| crystal | case | method | remark | surface work function prior to functionalisation [eV] |
|---|---|---|---|---|
| bare TiN(100) | ordered monolayer of the phosphonic acid C8H19O3P (R-PO(OH)2 → RPO3* + H2, R = octyl), 3.2 molecules per nm², 2 per cell | optB88-vdW on rev-vdW-DF2 geometries | not checked against measurements; noisy by about 0.05 eV | 3.19 |
| pristine (111) facet of Ir | ordered monolayer of the phosphonic acid C8H19O3P (R-PO(OH)2 → RPO3H* + ½ H2, R = octyl), surface density 4.49 molecules per nm², 2 in each cell | r2SCAN+rVV10 on rev-vdW-DF2 geometries | not checked against measurements | 5.64 |
| pristine (111) facet of Au | ordered monolayer of the thiol C11H25NS (R-SH → RS* + ½ H2, R = 11-aminoundecyl), surface density 4.58 molecules per nm², 1 in each cell | rev-vdW-DF2 | not checked against measurements; without the herringbone reconstruction | 5.44 |
| pristine (110) facet of Ta | ordered monolayer of the carboxylic acid C9H18O2 (R-COOH → RCOO* + ½ H2, R = octyl), surface density 4.35 molecules per nm², 1 in each cell | rev-vdW-DF2 | not checked against measurements | 5.03 |
| pristine (111) facet of Ag | ordered monolayer of the thiol C10H5F17S (R-SH → RS* + ½ H2, R = 1H,1H,2H,2H-perfluorodecyl), surface density 3.47 molecules per nm², 1 in each cell | r2SCAN+rVV10 on rev-vdW-DF2 geometries | not checked against measurements | 4.51 |
| bare Mo(110) | ordered monolayer of the amine C4H11N (R-NH2 → RNH2*, R = butyl), 3.58 molecules per nm², 1 per cell | optB88-vdW on rev-vdW-DF2 geometries | not checked against measurements; noisy by about 0.05 eV | 4.85 |
| pristine (111) facet of Cu | ordered monolayer of the phosphonic acid C12H27O3P (R-PO(OH)2 → RPO3* + H2, R = dodecyl), surface density 5.21 molecules per nm², 2 in each cell | r2SCAN+rVV10 on rev-vdW-DF2 geometries | not checked against measurements | 4.95 |
| pristine (110) facet of W | ordered monolayer of the carboxylic acid C12H24O3 (R-COOH → RCOO* + ½ H2, R = 11-hydroxyundecyl), surface density 4.04 molecules per nm², 2 in each cell | optB88-vdW on rev-vdW-DF2 geometries | not checked against measurements; noisy by about 0.05 eV | 5.06 |
| bare Ru(0001) | ordered monolayer of the phosphonic acid C12H27O3P (R-PO(OH)2 → RPO3* + H2, R = dodecyl), 3.97 molecules per nm², 1 per cell | optB88-vdW on rev-vdW-DF2 geometries | not checked against measurements; noisy by about 0.05 eV | 5.32 |
| pristine (0001) facet of Co | ordered monolayer of the carboxylic acid C9H18O2 (R-COOH → RCOO* + ½ H2, R = octyl), surface density 4.76 molecules per nm², 1 in each cell | optB88-vdW on rev-vdW-DF2 geometries | not checked against measurements; noisy by about 0.05 eV | 5.23 |
| bare Pt(111) | ordered monolayer of the thiol C4H10S (R-SH → RS* + ½ H2, R = butyl), 4.28 molecules per nm², 2 per cell | optB88-vdW on rev-vdW-DF2 geometries | not checked against measurements; noisy by about 0.05 eV | 5.99 |